First-principles data

| Crystal | Space group | System | Theory | Remark | Result |
|---|---|---|---|---|---|
| Cd5Hg3Te8 | P-4, no. 81 | In incorporated on the Cd sublattice (site 2 of 4), 1 in 10 | TASK | - | calculated widest gap near the Fermi level 0.805 eV; calculated gap between filled and empty levels 0.000 eV |
| GeSi2 | Fmmm, no. 69 | In incorporated on the Ge sublattice (next to 2 Ge and 2 Si), 1 in 12 | vdW-DF2 | doubtful: it includes the strain energy of another functional's geometry | substitution energy 0.86 eV |